Relaxed structures from a DFT study of Co on In's site in InAl7N8 (Cm)

They can include metastable forms and reference structures, such as a clean host or a free molecule. Learned potentials proposed many of the starting structures, and made any amorphous part.

A periodic cell (Al28CoIn3N32, charge +4, net moment 2 μB), relaxed in HSE06 with forces of up to 0.17 eV/Å left:
64
Lattice="-5.0701 6.3149 5.4776 5.0701 6.3149 -5.4776 -5.1002 6.3149 -5.4806" pbc="T T T"
N -0.898 11.946 -9.676
N -0.894 13.314 -9.679
Al 0.011 11.146 -8.051
N -0.696 9.533 -7.494
Al -2.573 9.497 -7.366
Al -2.573 15.765 -7.367
Al -2.534 12.631 -7.249
N -0.598 12.632 -7.102
N 2.146 9.407 -5.458
N -3.141 9.495 -5.485
In -0.003 9.484 -5.497
N -3.141 15.767 -5.485
N -3.006 12.631 -5.437
N -0.746 7.779 -4.533
Al 2.369 7.798 -4.538
Al -2.604 7.944 -4.524
N -5.725 10.879 -4.487
Al -2.507 11.084 -4.498
Al -2.507 14.178 -4.498
N -5.725 14.385 -4.487
N -0.637 11.151 -4.405
Al -0.05 4.796 -2.79
Al -0.05 7.837 -2.79
N -3.195 4.727 -2.728
N 1.879 4.777 -2.719
N -3.195 7.906 -2.728
N 1.879 7.856 -2.72
Al -5.079 11.008 -2.739
N -3.148 11.049 -2.703
Al 0.059 11.008 -2.711
N -3.149 14.213 -2.703
Al -5.079 14.255 -2.739
Al -5.058 7.801 -2.573
N -0.715 6.316 -1.957
N -5.766 9.414 -2.017
N -0.579 3.187 -1.856
N -0.579 9.446 -1.856
Al -7.591 12.631 -1.94
N -5.694 12.631 -1.881
Al -2.504 3.148 -1.825
Al -2.586 6.316 -1.817
Al -2.504 9.485 -1.824
Al -2.694 12.631 -1.793
N -0.528 12.632 -1.763
Al 0.139 3.429 -0.188
Al 0.139 9.204 -0.188
N -8.276 12.632 -0.085
N -3.098 6.317 0.043
In -0.008 6.317 0.009
In -5.074 9.464 -0.02
N -2.924 9.541 0.02
Al -5.2 12.631 -0.04
N -3.3 12.632 -0.024
Al -5.047 6.316 0.145
Al -2.512 4.701 0.935
Al -2.513 7.932 0.936
N -5.816 11.169 0.944
Al -2.701 11.15 0.94
Al -7.673 11.003 0.953
N -5.707 7.796 1.072
N -3.13 4.727 2.74
N -3.13 7.906 2.74
Al -5.011 7.939 2.767
Co -4.942 6.317 5.329

A periodic cell (Al28CoIn3N32, charge -2, net moment 2 μB), relaxed in HSE06:
64
Lattice="-5.0701 6.3149 5.4776 5.0701 6.3149 -5.4776 -5.1002 6.3149 -5.4806" pbc="T T T"
Al -0.053 11.063 -8.26
N -0.73 9.485 -7.438
Al -2.622 9.479 -7.313
Al -2.516 12.63 -7.303
N -0.599 12.63 -7.269
Al -2.624 15.781 -7.311
N -2.875 6.311 -5.477
N 1.842 6.315 -5.454
N -3.16 9.485 -5.455
In -0.007 9.477 -5.481
N 2.097 9.46 -5.475
In -5.093 12.628 -5.483
N -2.984 12.63 -5.465
N -3.163 15.774 -5.454
Al -0.104 6.314 -5.446
Al -5.129 9.382 -5.44
Al -0.037 12.63 -5.42
Al -5.132 15.87 -5.438
N -0.685 7.806 -4.459
N -5.762 7.947 -4.486
Al -2.587 7.877 -4.54
Al 2.579 7.85 -4.55
N -5.746 10.925 -4.487
Al -2.543 11.052 -4.512
Al -2.542 14.207 -4.511
N -5.745 14.332 -4.488
N -5.753 17.32 -4.495
N -0.661 11.156 -4.447
Al -5.124 7.883 -2.778
N -3.193 4.716 -2.708
Al -0.021 4.746 -2.727
N 1.896 4.763 -2.716
N -3.193 7.912 -2.708
Al -0.022 7.882 -2.727
N 1.894 7.868 -2.714
Al -5.114 11.025 -2.733
N -3.199 11.03 -2.712
Al -0.035 11.112 -2.653
Al -5.113 14.233 -2.733
N -3.198 14.228 -2.711
N -0.72 6.314 -1.957
N -5.801 9.461 -1.956
N -5.684 12.63 -1.851
N -0.747 12.626 -1.91
Al -2.506 3.156 -1.827
N -0.588 3.164 -1.816
Al -2.617 6.314 -1.834
Al -2.506 9.473 -1.828
N -0.587 9.465 -1.817
Al -7.632 12.63 -1.816
Al -2.58 12.629 -1.788
Co -9.867 12.659 -0.056
N -3.145 6.315 0.03
In -5.073 9.465 0
N -2.969 9.485 0.002
Al -7.652 11.063 0.941
Al -2.485 11.096 0.925
Al -2.527 4.716 0.952
N -5.73 7.787 1.035
Al -2.527 7.913 0.952
N -5.753 11.138 1.019
N -3.168 7.888 2.749
N -3.172 4.742 2.751
Al -5.101 7.828 2.834

A periodic cell (Al28CoIn3N32, charge -4), relaxed in HSE06 with forces of up to 0.10 eV/Å left:
64
Lattice="-5.0701 6.3149 5.4776 5.0701 6.3149 -5.4776 -5.1002 6.3149 -5.4806" pbc="T T T"
Al -0.044 11.071 -8.265
N -0.717 9.513 -7.421
Al -2.6 9.493 -7.335
Al -2.499 12.629 -7.3
N -0.583 12.629 -7.253
Al -2.601 15.767 -7.334
Al -0.183 6.315 -5.451
Al -5.091 9.309 -5.488
N 2.104 9.431 -5.51
N -3.125 9.497 -5.463
In 0 9.505 -5.453
In -5.071 12.625 -5.489
N -2.96 12.63 -5.463
N -3.128 15.762 -5.463
Al -5.093 15.936 -5.482
N -2.893 6.316 -5.369
N 1.773 6.314 -5.433
Al -0.02 12.63 -5.38
Al 2.598 7.833 -4.574
N -0.689 7.824 -4.455
N -5.739 7.913 -4.492
Al -2.595 7.883 -4.534
N -5.718 10.897 -4.539
Al -2.516 11.06 -4.488
Al -2.517 14.2 -4.488
N -5.718 14.355 -4.539
N -5.736 17.339 -4.493
N -0.631 11.171 -4.389
Al -5.114 7.872 -2.787
N -3.193 4.712 -2.702
Al -0.015 4.741 -2.735
N 1.906 4.781 -2.724
N 1.906 7.849 -2.723
N -3.192 7.918 -2.702
Al -0.014 7.892 -2.734
Al -5.191 11.014 -2.75
N -3.286 11.007 -2.742
Al -5.192 14.243 -2.749
N -3.287 14.253 -2.742
Al 0.038 11.206 -2.476
N -0.707 6.317 -1.968
N -1.037 12.631 -1.952
Al -2.507 3.132 -1.851
N -5.788 9.431 -1.943
Al -2.506 9.499 -1.851
N -5.725 12.629 -1.854
N -0.597 3.184 -1.833
Al -2.604 6.314 -1.85
N -0.594 9.451 -1.829
Al -7.874 12.63 -1.777
Al -2.789 12.631 -1.806
N -3.122 6.314 0.007
In -5.069 9.441 0.025
N -2.964 9.512 -0.033
Al -2.489 4.686 0.905
Al -2.489 7.942 0.904
Al -7.666 11.062 0.944
Al -2.469 11.111 0.903
N -5.761 11.122 1.02
N -5.701 7.774 1.087
N -3.082 4.658 2.659
N -3.08 7.973 2.657
Al -5.031 7.745 3.003
Co -4.763 6.332 4.928

A periodic cell (Al28CoIn3N32, charge -3, net moment 1 μB), relaxed in HSE06:
64
Lattice="-5.0701 6.3149 5.4776 5.0701 6.3149 -5.4776 -5.1002 6.3149 -5.4806" pbc="T T T"
Al -0.047 11.075 -8.266
N -0.718 9.495 -7.444
Al -2.606 9.48 -7.32
Al -2.505 12.632 -7.291
Al -2.614 15.782 -7.3
N -0.59 12.628 -7.244
Al -0.124 6.314 -5.452
N 2.097 9.444 -5.474
N -3.114 9.5 -5.453
In -0.008 9.477 -5.482
In -5.081 12.594 -5.476
N -2.969 12.633 -5.454
N -2.908 6.31 -5.408
N 1.829 6.314 -5.445
Al -0.023 12.633 -5.386
N -3.146 15.772 -5.444
Al -5.11 15.885 -5.446
N -0.681 7.806 -4.454
Al 2.58 7.846 -4.535
Al -2.59 7.876 -4.536
N -5.729 10.874 -4.509
Al -2.527 11.055 -4.501
Al -2.519 14.206 -4.488
N -5.721 14.327 -4.515
N -5.724 17.329 -4.504
N -5.763 7.913 -4.439
N -0.642 11.149 -4.435
Al -5.118 7.88 -2.75
N -3.2 4.722 -2.698
Al -0.021 4.759 -2.733
N 1.907 4.773 -2.717
N -3.191 7.916 -2.696
Al -0.019 7.885 -2.723
N 1.895 7.867 -2.7
Al -5.147 11.012 -2.74
N -3.236 11.019 -2.721
Al -5.144 14.229 -2.742
N -3.23 14.235 -2.711
Al -0.018 11.108 -2.625
N -0.712 6.323 -1.952
N -0.866 12.582 -1.982
N -5.798 9.452 -1.927
Al -2.514 3.161 -1.829
N -0.621 3.216 -1.842
Al -2.608 6.314 -1.834
Al -2.508 9.483 -1.832
N -0.588 9.457 -1.816
N -5.709 12.626 -1.849
Al -2.663 12.621 -1.801
Al -7.738 12.65 -1.761
Al 0.018 2.952 -0.02
N -3.128 6.309 0.028
In -5.066 9.454 0.035
N -2.958 9.496 -0.007
Al -2.505 4.699 0.948
Al -2.498 7.918 0.929
Al -2.458 11.1 0.921
Al -7.661 11.07 0.953
N -5.754 11.143 1.017
N -5.705 7.782 1.085
N -3.154 4.726 2.741
N -3.107 7.919 2.7
Al -5.047 7.82 2.967
Co -4.866 6.513 5.106

A periodic cell (Al28CoIn3N32, charge +3, net moment 3 μB), relaxed in HSE06 with forces of up to 0.14 eV/Å left:
64
Lattice="-5.0701 6.3149 5.4776 5.0701 6.3149 -5.4776 -5.1002 6.3149 -5.4806" pbc="T T T"
Al -0.001 11.094 -8.166
N -0.711 9.52 -7.471
Al -2.603 9.504 -7.327
Al -2.52 12.64 -7.298
N -0.594 12.64 -7.273
Al -2.603 15.775 -7.327
Co -5.092 6.325 -5.482
N -3.261 6.325 -5.468
Al -0.066 6.325 -5.469
N 1.874 6.325 -5.466
N 2.129 9.448 -5.461
N -3.155 9.5 -5.467
In -0.013 9.493 -5.489
In -5.09 12.639 -5.482
N -2.992 12.64 -5.476
N -3.155 15.78 -5.468
N -5.656 7.796 -4.578
N -5.656 17.483 -4.578
N -0.729 7.787 -4.511
Al 2.481 7.858 -4.542
Al -2.598 7.967 -4.496
N -5.741 10.899 -4.477
Al -2.54 11.086 -4.517
Al -2.54 14.194 -4.517
N -5.741 14.38 -4.477
N -0.652 11.18 -4.426
Al -0.032 4.782 -2.755
Al -0.032 7.867 -2.755
N -3.183 4.727 -2.705
N 1.91 4.776 -2.744
Al -5.071 7.871 -2.689
N -3.183 7.922 -2.706
N 1.91 7.874 -2.744
Al -5.102 11.031 -2.726
Al 0.02 11.038 -2.705
N -3.165 11.061 -2.7
Al -5.102 14.248 -2.726
N -3.165 14.218 -2.701
N -0.704 6.325 -1.957
N -5.781 9.444 -1.993
Al -7.639 12.64 -1.896
Al -2.498 3.159 -1.826
N -0.577 3.18 -1.835
Al -2.586 6.325 -1.816
Al -2.497 9.49 -1.826
N -0.576 9.47 -1.836
N -5.72 12.64 -1.821
Al -2.64 12.639 -1.801
N -0.595 12.64 -1.722
Al 0.034 3.186 -0.043
N -3.131 6.324 0.034
In -5.082 9.471 -0.01
N -2.941 9.516 0.016
Al 0.033 9.464 -0.043
Al -5.086 6.325 0.06
Al -2.529 4.732 0.95
Al -2.529 7.917 0.95
Al -2.589 11.106 0.936
Al -7.667 10.997 0.982
N -5.799 11.178 0.967
N -5.722 7.785 1.052
N -3.159 4.746 2.762
Al -5.049 7.927 2.773
N -3.159 7.904 2.762

A periodic cell (Al28CoIn3N32, charge +4, net moment 2 μB), relaxed in HSE06 with forces of up to 0.12 eV/Å left:
64
Lattice="-5.0701 6.3149 5.4776 5.0701 6.3149 -5.4776 -5.1002 6.3149 -5.4806" pbc="T T T"
Co -0.032 12.63 -10.942
Al 0 11.085 -8.199
N -0.713 9.517 -7.467
Al -2.523 12.63 -7.356
Al -2.603 9.493 -7.327
N -0.602 12.63 -7.273
Al -2.603 15.767 -7.327
N -3.3 6.315 -5.467
N 1.867 6.315 -5.457
N -3.153 9.482 -5.466
In -0.014 9.483 -5.498
N 2.109 9.457 -5.452
N -2.944 12.63 -5.459
N -3.153 15.778 -5.466
N -5.658 7.775 -4.613
Al 2.511 7.851 -4.555
N -5.658 17.485 -4.613
N -0.744 7.767 -4.499
Al -2.637 7.914 -4.515
N -5.708 10.882 -4.473
Al -2.585 11.013 -4.477
Al -2.585 14.247 -4.477
N -5.708 14.378 -4.473
N -0.682 11.211 -4.401
N 1.916 4.76 -2.752
N 1.916 7.87 -2.752
N -3.181 4.723 -2.706
Al -0.011 4.756 -2.747
Al -5.07 7.86 -2.721
N -3.181 7.907 -2.706
Al -0.011 7.874 -2.747
Al -5.099 11.024 -2.708
N -3.169 11.048 -2.681
Al -5.099 14.236 -2.708
N -3.169 14.212 -2.681
Al 0.027 11.04 -2.648
N -0.672 6.315 -1.96
N -5.783 9.427 -1.989
Al -7.646 12.63 -1.861
Al -2.5 3.163 -1.816
N -0.577 3.174 -1.831
Al -2.583 6.315 -1.834
Al -2.5 9.467 -1.816
N -0.577 9.456 -1.831
N -5.724 12.63 -1.821
Al -2.626 12.63 -1.776
N -0.603 12.63 -1.66
Al 0.027 3.137 -0.03
Al -5.031 6.315 0.01
N -3.104 6.315 0.033
In -0.085 6.315 0.016
In -5.084 9.461 -0.021
N -2.961 9.488 0.025
Al 0.027 9.492 -0.03
Al -5.11 12.63 -0.022
Al -2.559 11.093 0.922
Al -2.52 4.717 0.965
Al -2.52 7.913 0.965
Al -7.707 11.031 0.962
N -5.814 11.178 0.979
N -5.752 7.734 1.077
N -3.159 4.74 2.761
Al -5.043 7.904 2.829
N -3.159 7.89 2.761

A periodic cell (Al28CoIn3N32, charge +1, net moment 1 μB), relaxed in HSE06 with forces of up to 0.13 eV/Å left:
64
Lattice="-5.0701 6.3149 5.4776 5.0701 6.3149 -5.4776 -5.1002 6.3149 -5.4806" pbc="T T T"
Al -0.009 11.082 -8.191
N -0.717 9.507 -7.461
Al -2.61 9.492 -7.319
Al -2.52 12.63 -7.297
N -0.595 12.63 -7.261
Al -2.61 15.767 -7.319
N -3.252 6.315 -5.46
Al -0.055 6.315 -5.457
N 1.887 6.315 -5.468
Al -5.087 9.433 -5.483
N 2.125 9.437 -5.458
N -3.159 9.483 -5.461
In -0.006 9.471 -5.482
In -5.096 12.63 -5.472
N -2.988 12.63 -5.469
Al -5.087 15.826 -5.483
N -3.158 15.777 -5.461
Al -0.019 12.63 -5.412
N -5.659 7.797 -4.543
N -0.734 7.773 -4.498
Al 2.54 7.846 -4.54
Al -2.62 7.904 -4.514
N -5.737 10.888 -4.477
Al -2.541 11.061 -4.518
Al -2.541 14.198 -4.518
N -5.737 14.372 -4.477
N -5.659 17.462 -4.543
N -0.656 11.16 -4.438
Al -0.032 4.762 -2.751
Al -0.032 7.868 -2.751
N -3.181 4.717 -2.695
N 1.906 4.766 -2.74
Al -5.08 7.862 -2.713
N -3.181 7.913 -2.695
N 1.906 7.865 -2.74
Al -5.107 11.026 -2.722
N -3.175 11.048 -2.702
Al 0.005 11.061 -2.696
Al -5.107 14.234 -2.722
N -3.175 14.212 -2.702
N -0.704 6.315 -1.956
N -5.787 9.438 -1.984
Al -2.494 3.151 -1.821
N -0.573 3.164 -1.826
Al -2.591 6.315 -1.812
Al -2.495 9.479 -1.821
N -0.573 9.465 -1.826
Al -7.661 12.63 -1.843
N -5.726 12.63 -1.813
Al -2.583 12.63 -1.808
N -0.625 12.63 -1.799
N -3.13 6.314 0.042
In -5.076 9.474 -0.004
N -2.945 9.508 0.02
Co -0.024 12.63 -0.024
Al -2.53 11.099 0.938
Al -2.523 4.716 0.955
N -5.726 7.785 1.04
Al -2.524 7.914 0.955
Al -7.69 11.04 0.964
N -5.803 11.172 0.979
N -3.161 4.736 2.762
Al -5.065 7.883 2.782
N -3.161 7.894 2.762

A periodic cell (Al28CoIn3N32, charge +1, net moment 5 μB), relaxed in HSE06:
64
Lattice="-5.0701 6.3149 5.4776 5.0701 6.3149 -5.4776 -5.1002 6.3149 -5.4806" pbc="T T T"
Al -0.017 11.068 -8.204
N -0.72 9.502 -7.456
Al -2.612 9.487 -7.319
Al -2.523 12.63 -7.303
N -0.597 12.63 -7.281
Al -2.612 15.772 -7.319
Co -5.092 6.315 -5.478
N -3.188 6.315 -5.468
Al -0.052 6.315 -5.452
N 1.888 6.315 -5.454
Al -5.096 9.458 -5.476
N -3.16 9.481 -5.461
In -0.01 9.479 -5.482
N 2.115 9.453 -5.463
In -5.095 12.63 -5.478
N -2.986 12.63 -5.472
Al -5.096 15.802 -5.476
N -3.16 15.779 -5.461
Al -0.024 12.63 -5.42
N -5.682 7.85 -4.561
N -5.682 17.41 -4.561
N -0.712 7.78 -4.49
Al -2.593 7.907 -4.521
Al 2.537 7.863 -4.546
N -5.74 10.908 -4.472
Al -2.547 11.062 -4.516
Al -2.547 14.198 -4.516
N -5.74 14.352 -4.472
N -0.661 11.167 -4.432
N -3.186 4.719 -2.71
Al -0.025 4.761 -2.742
N 1.91 4.761 -2.742
Al -5.087 7.876 -2.726
N -3.186 7.911 -2.71
Al -0.025 7.868 -2.742
N 1.91 7.869 -2.742
Al -5.106 11.028 -2.719
N -3.175 11.049 -2.7
Al 0.002 11.054 -2.69
Al -5.106 14.231 -2.719
N -3.175 14.211 -2.7
N -0.708 6.315 -1.956
N -5.79 9.443 -1.978
Al -2.501 3.155 -1.824
N -0.578 3.166 -1.822
Al -2.596 6.315 -1.82
Al -2.501 9.475 -1.824
N -0.578 9.464 -1.821
Al -7.632 12.63 -1.84
N -5.708 12.63 -1.812
Al -2.605 12.63 -1.794
N -0.643 12.63 -1.775
N -3.139 6.315 0.035
In -5.08 9.466 -0.004
N -2.955 9.491 0.014
Al -2.533 11.082 0.932
Al -2.525 4.724 0.957
N -5.731 7.777 1.046
Al -2.525 7.905 0.957
Al -7.663 11.038 0.957
N -5.782 11.165 0.988
N -3.166 4.745 2.767
Al -5.068 7.891 2.787
N -3.166 7.885 2.767

A periodic cell (Al28CoIn3N32, charge +1, net moment 3 μB), relaxed in HSE06 with forces of up to 0.10 eV/Å left:
64
Lattice="-5.0701 6.3149 5.4776 5.0701 6.3149 -5.4776 -5.1002 6.3149 -5.4806" pbc="T T T"
Al -0.003 11.08 -8.195
N -0.723 9.51 -7.471
Al -2.617 9.484 -7.318
Al -2.521 12.632 -7.3
N -0.594 12.632 -7.277
Al -2.608 15.774 -7.32
Al -0.056 6.313 -5.453
N 1.885 6.326 -5.458
Al -5.105 9.448 -5.472
N -3.166 9.472 -5.459
In -0.015 9.473 -5.488
N 2.109 9.457 -5.463
In -5.093 12.63 -5.477
N -2.986 12.626 -5.47
Al -5.071 15.8 -5.496
N -3.148 15.775 -5.46
Al -0.022 12.628 -5.421
N -5.668 17.421 -4.564
N -5.693 7.842 -4.535
N -0.723 7.777 -4.495
Al -2.607 7.894 -4.516
Al 2.542 7.871 -4.541
N -5.743 10.909 -4.471
Al -2.546 11.056 -4.517
Al -2.541 14.195 -4.517
N -5.737 14.365 -4.478
N -0.661 11.161 -4.442
N -3.179 4.718 -2.705
Al -0.026 4.758 -2.739
N 1.91 4.763 -2.737
Al -5.09 7.879 -2.724
N -3.186 7.913 -2.702
Al -0.026 7.866 -2.748
N 1.907 7.87 -2.738
Al -5.106 11.029 -2.718
N -3.176 11.048 -2.703
Al 0 11.06 -2.699
Al -5.104 14.235 -2.723
N -3.177 14.215 -2.704
N -0.705 6.315 -1.955
N -5.786 9.447 -1.972
Al -2.501 3.154 -1.821
N -0.578 3.16 -1.82
Al -2.593 6.317 -1.818
Al -2.496 9.48 -1.824
N -0.574 9.463 -1.829
Al -7.642 12.621 -1.827
N -5.71 12.634 -1.814
Al -2.599 12.634 -1.803
N -0.658 12.613 -1.793
N -3.135 6.321 0.036
In -5.073 9.464 -0.001
N -2.942 9.503 0.02
N -8.264 12.594 0.02
Al -2.552 11.102 0.935
Al -2.529 4.726 0.956
N -5.726 7.774 1.046
Al -2.524 7.91 0.962
Al -7.654 11.039 0.959
N -5.771 11.16 0.991
N -3.166 4.742 2.763
Al -5.074 7.875 2.792
N -3.167 7.88 2.77
Co -5.078 6.336 5.455

A periodic cell (Al28CoIn3N32, charge +3, net moment 3 μB), relaxed in DD-RSH-CAM with forces of up to 0.18 eV/Å left:
64
Lattice="-5.0701 6.3149 5.4776 5.0701 6.3149 -5.4776 -5.1002 6.3149 -5.4806" pbc="T T T"
Al -0.003 11.079 -8.198
N -0.712 9.514 -7.475
Al -2.522 12.636 -7.37
Al -2.596 9.492 -7.341
N -0.605 12.635 -7.267
Al -2.613 15.785 -7.324
N -3.193 6.328 -5.48
Al -0.063 6.321 -5.465
N 1.878 6.321 -5.458
N -3.145 9.489 -5.473
In -0.025 9.489 -5.496
N 2.115 9.46 -5.462
N -2.932 12.638 -5.465
Al -5.08 15.82 -5.498
N -3.158 15.792 -5.464
N -5.682 17.448 -4.567
N -0.715 7.787 -4.5
N -5.712 7.9 -4.525
Al -2.586 7.931 -4.512
Al 2.469 7.867 -4.545
N -5.71 10.885 -4.479
Al -2.546 11.017 -4.479
Al -2.551 14.265 -4.48
N -5.712 14.373 -4.476
N -0.672 11.188 -4.439
Al -0.018 4.765 -2.767
N 1.912 4.766 -2.752
Al -0.028 7.888 -2.753
N -3.18 4.732 -2.71
Al -5.068 7.883 -2.676
N -3.18 7.913 -2.708
N 1.901 7.881 -2.741
Al -5.094 11.028 -2.708
N -3.171 11.05 -2.691
Al 0.006 11.058 -2.698
Al -5.095 14.243 -2.712
N -3.168 14.221 -2.69
N -0.679 6.32 -1.968
N -5.793 9.447 -1.987
Al -7.629 12.64 -1.872
Al -2.498 3.169 -1.822
N -0.573 3.174 -1.839
Al -2.589 6.318 -1.836
Al -2.495 9.477 -1.814
N -0.577 9.477 -1.827
N -5.709 12.636 -1.83
Al -2.618 12.635 -1.79
N -0.635 12.642 -1.767
Al 0.054 3.176 -0.059
Co -0.013 0.025 0.001
N -3.1 6.319 0.031
In -0.104 6.327 -0.001
In -5.085 9.473 -0.005
N -2.954 9.497 0.016
Al -5.068 6.322 0.06
Al -2.55 11.09 0.92
Al -2.534 4.715 0.959
N -5.745 7.771 1.038
Al -2.528 7.927 0.956
Al -7.661 11.04 0.961
N -5.789 11.176 0.975
N -3.162 7.897 2.749
N -3.165 4.75 2.753
Al -5.057 7.904 2.774

A periodic cell (Al28CoIn3N32, charge +3, net moment 1 μB), relaxed in DD-RSH-CAM:
64
Lattice="-5.0701 6.3149 5.4776 5.0701 6.3149 -5.4776 -5.1002 6.3149 -5.4806" pbc="T T T"
Al 0.001 11.075 -8.178
N -0.715 9.511 -7.464
Al -2.519 12.638 -7.369
Al -2.598 9.5 -7.326
N -0.601 12.638 -7.27
Al -2.603 15.78 -7.327
N -3.118 6.328 -5.472
Al -0.061 6.326 -5.456
N 1.89 6.323 -5.46
Al -5.066 9.474 -5.51
N -3.149 9.488 -5.465
In -0.016 9.486 -5.49
N 2.114 9.47 -5.46
N -2.932 12.639 -5.464
Al -5.068 15.806 -5.508
N -3.152 15.792 -5.465
Al 2.498 7.876 -4.551
N -0.713 7.79 -4.495
N -5.708 7.92 -4.532
Al -2.584 7.933 -4.506
N -5.716 10.899 -4.475
Al -2.553 11.015 -4.48
Al -2.552 14.263 -4.483
N -5.713 14.377 -4.478
N -5.709 17.365 -4.531
N -0.675 11.188 -4.435
Al -0.02 4.769 -2.757
Al -0.019 7.881 -2.756
N -3.177 4.73 -2.705
N 1.906 4.767 -2.744
Al -5.071 7.888 -2.701
N -3.178 7.917 -2.704
N 1.907 7.88 -2.743
Al -5.1 11.031 -2.713
N -3.179 11.048 -2.694
Al 0.02 11.03 -2.708
Al -5.1 14.248 -2.715
N -3.179 14.232 -2.695
N -0.682 6.325 -1.968
N -5.792 9.453 -1.991
Al -7.62 12.641 -1.879
N -0.677 12.642 -1.865
Al -2.493 3.17 -1.813
N -0.569 3.18 -1.834
Al -2.592 6.324 -1.833
Al -2.498 9.479 -1.812
N -0.573 9.469 -1.831
N -5.703 12.64 -1.823
Al -2.657 12.64 -1.802
Co -0.01 0.013 -0.005
N -3.111 6.326 0.033
In -0.112 6.323 0.004
In -5.092 9.477 -0.016
N -2.962 9.493 0.019
Al -5.073 6.322 0.059
Al -2.575 11.086 0.928
Al -2.529 4.725 0.955
N -5.746 7.774 1.038
Al -2.527 7.926 0.955
Al -7.656 11.034 0.968
N -5.783 11.174 0.98
N -3.16 4.75 2.756
Al -5.05 7.935 2.763
N -3.159 7.903 2.755

A periodic cell (Al28CoIn3N32, net moment 4 μB), relaxed in DD-RSH-CAM:
64
Lattice="-5.0701 6.3149 5.4776 5.0701 6.3149 -5.4776 -5.1002 6.3149 -5.4806" pbc="T T T"
Co -0.033 12.63 -10.946
Al -0.029 11.056 -8.23
N -0.723 9.492 -7.453
Al -2.616 9.482 -7.315
Al -2.517 12.63 -7.308
N -0.595 12.63 -7.29
Al -2.616 15.778 -7.314
N -3.138 6.315 -5.461
N 1.9 6.315 -5.451
Al -5.108 9.451 -5.457
N -3.157 9.481 -5.457
In -0.009 9.478 -5.482
N 2.111 9.461 -5.466
In -5.092 12.63 -5.484
N -2.98 12.63 -5.475
Al -5.108 15.808 -5.457
N -3.157 15.778 -5.457
Al -0.045 6.315 -5.445
Al -0.029 12.63 -5.428
N -0.698 7.782 -4.483
N -5.693 7.9 -4.549
Al -2.587 7.881 -4.531
Al 2.566 7.874 -4.543
N -5.744 10.923 -4.471
Al -2.543 11.058 -4.519
Al -2.543 14.201 -4.519
N -5.744 14.336 -4.471
N -5.693 17.36 -4.549
N -0.66 11.168 -4.439
Al -5.099 7.889 -2.752
N -3.188 4.717 -2.711
Al -0.023 4.757 -2.741
N 1.907 4.758 -2.735
N -3.188 7.912 -2.711
Al -0.023 7.873 -2.741
N 1.908 7.872 -2.735
Al -5.107 11.032 -2.722
N -3.18 11.043 -2.706
Al -0.014 11.08 -2.684
Al -5.107 14.228 -2.722
N -3.18 14.217 -2.706
N -0.711 6.315 -1.962
N -5.794 9.453 -1.975
Al -2.501 3.159 -1.824
N -0.579 3.165 -1.822
Al -2.603 6.315 -1.828
Al -2.501 9.471 -1.825
N -0.579 9.465 -1.821
Al -7.633 12.63 -1.806
N -5.699 12.63 -1.812
Al -2.585 12.63 -1.802
N -0.674 12.629 -1.81
N -3.14 6.315 0.031
In -5.08 9.467 -0.004
N -2.959 9.483 0.012
Al -7.658 11.064 0.946
Al -2.505 11.07 0.935
Al -2.526 4.726 0.96
N -5.73 7.777 1.039
Al -2.527 7.904 0.96
N -5.768 11.163 0.995
N -3.17 4.748 2.768
Al -5.085 7.864 2.793
N -3.17 7.882 2.768

A periodic cell (Al28CoIn3N32, charge -1, net moment 3 μB), relaxed in DD-RSH-CAM with forces of up to 0.11 eV/Å left:
64
Lattice="-5.0701 6.3149 5.4776 5.0701 6.3149 -5.4776 -5.1002 6.3149 -5.4806" pbc="T T T"
Al -0.04 11.049 -8.237
N -0.726 9.48 -7.441
Al -2.619 9.48 -7.313
Al -2.511 12.63 -7.305
N -0.593 12.63 -7.28
Al -2.618 15.78 -7.314
Co -5.082 6.315 -5.48
N -3.031 6.315 -5.478
N 1.891 6.315 -5.453
N -3.16 9.482 -5.457
In -0.005 9.47 -5.482
N 2.108 9.465 -5.472
In -5.089 12.63 -5.485
N -2.977 12.63 -5.469
N -3.159 15.779 -5.457
Al -0.055 6.315 -5.444
Al -5.12 9.431 -5.439
Al -0.032 12.63 -5.428
Al -5.12 15.828 -5.439
N -0.689 7.786 -4.471
Al -2.588 7.866 -4.544
Al 2.578 7.874 -4.539
N -5.73 7.955 -4.497
N -5.744 10.932 -4.476
Al -2.54 11.052 -4.518
N -0.659 11.159 -4.453
Al -2.541 14.208 -4.519
N -5.745 14.327 -4.475
N -5.73 17.304 -4.497
Al -5.11 7.896 -2.76
N -3.188 4.721 -2.711
Al -0.023 4.753 -2.734
N 1.899 4.761 -2.721
N -3.188 7.909 -2.711
Al -0.023 7.877 -2.734
N 1.899 7.869 -2.721
Al -5.107 11.031 -2.726
N -3.184 11.037 -2.71
Al -0.023 11.093 -2.686
Al -5.107 14.228 -2.726
N -3.185 14.222 -2.711
N -0.715 6.315 -1.96
N -5.796 9.464 -1.963
N -0.696 12.629 -1.898
Al -2.501 3.161 -1.829
N -0.581 3.164 -1.819
Al -2.609 6.315 -1.829
Al -2.501 9.469 -1.829
N -0.581 9.465 -1.818
Al -7.625 12.63 -1.801
N -5.682 12.629 -1.826
Al -2.567 12.63 -1.806
N -3.142 6.315 0.034
In -5.075 9.475 -0.004
N -2.961 9.479 0.005
Al -7.657 11.079 0.934
Al -2.492 11.07 0.939
Al -2.525 4.723 0.959
N -5.73 7.785 1.025
Al -2.525 7.906 0.959
N -5.759 11.159 1.007
N -3.169 4.746 2.761
Al -5.093 7.851 2.792
N -3.17 7.884 2.761
